Simulation summary

Compound & Case & Theory & Remark & E(q) − [E(q+1) + E(q−1)]/2 (positive means charge state q is never stable) [eV] \\
\hline
a-InGaZnO4 at a low density of 5.24 g/cm³ & O vacancy holding one H (charge 0; as H on metal; the missing O was bonded to 2 Ga and 1 Zn; nearest metals Ga at 2.1 Å, Ga at 2.5 Å, Zn at 2.7 Å, Ga at 3.4 Å and In at 3.4 Å) & hybrid DFT (HSE06) & not checked against measurements; a learned potential made the glass & 1.26 \\
a-In–Ga–Zn–O with cation ratio In:Ga:Zn = 2:1:2 & O vacancy with one H 3.6 Å away (charge 0; as H on metal; the missing O was bonded to 1 In, 1 Ga and 1 Zn; the metals nearest to the vacant site are In at 1.9 Å, In at 2.0 Å, In at 2.1 Å, In at 3.3 Å and In at 3.8 Å) & hybrid DFT (HSE06) & not checked against measurements; a learned potential made the glass & 1.09 \\